{"compound": "Mg2LaCu2", "space_group": "I4/mmm", "system": "on the lattice of Mg2LaPt2", "method": "PBEsol", "density of states within about 0.2 eV of the Fermi energy [states/eV per atom]": 0.621, "polarization-averaged intraband plasma energy [eV]": 5.313, "in-plane Drude plasma frequency [eV]": 5.372, "Drude plasma energy ħω_p along the c axis [eV]": 5.192, "product of resistivity and electron mean free path, averaged over directions [10⁻¹⁶ Ω m²]": 10.83, "ρλ perpendicular to the c-axis [10⁻¹⁶ Ω m²]": 10.93}
{"compound": "barium silicofluoride", "space_group": "Fm-3m, no. 225", "measured": "BaSiF6 (R-3m): formation enthalpy -2894 kJ/mol, or -3.749 eV/atom (298 K)", "method": "r2SCAN", "ΔH_f [eV per atom]": -3.76}
{"compound": "B3N2As", "space_group": "I-4m2, no. 119", "method": "GFN1-xTB (tight binding)", "volume [Å^3/atom]": 8.2}
{"compound": "Al3PAs2", "space_group": "P63mc, no. 186", "method": "PBEsol", "average electron effective mass [m₀]": 0.38}